PBEsol on HSE06 geometries gives Ru incorporated on the Zr sublattice in monoclinic ZrO₂ (charge -3, spin 1/2, about C1 symmetry) (remark: this charge is never the stable one) a total oxygen spin population of 0.17 electrons, a total ruthenium spin population of 0.86 electrons and a total zirconium spin population of -0.03 electrons.

DD-PBE0 on HSE06 geometries gives Tc incorporated on the Ti sublattice in rutile TiO₂ (charge -2, spin 3/2, about Cs symmetry) (remark: this charge is never the stable one) a total oxygen spin population of 0.37 electrons, a total technetium spin population of 1.65 electrons and a total titanium spin population of 0.98 electrons.

HSE predicts that Sb incorporated on the Sn sublattice next to Zn incorporated on the Sn sublattice in rutile SnO₂ (charge 0, spin 1/2, about Cs symmetry) has a total oxygen spin population of 1.02 electrons, a total antimony spin population of 0.00 electrons, a total tin spin population of -0.01 electrons and a total zinc spin population of 0.00 electrons.